DFT results

At the r²SCAN level, V_Ga^× in cubic Cr2GaSe4 [Fd-3m] (28-atom cell) shows a density of states within about 0.4 eV of the Fermi level of 0.131 states/eV per atom, a spin polarisation near the Fermi level of 62.65 %, a net spin moment of the cell of 24.57 μB and a largest spin moment on one atom of 3.198 μB.